According to r²SCAN+rVV10, an F atom (bonded to Xe) of intact adsorbed XeF2 on pristine monoclinic ZrO2(-111) (coverage 0.75 × 10¹⁴ cm⁻²) (remark: at best metastable, as a reacted form is lower) has a d(F–Xe) of 1.96 Å and a height above the topmost non-hydrogen atom of the adsorbate-free surface of 3.1 Å.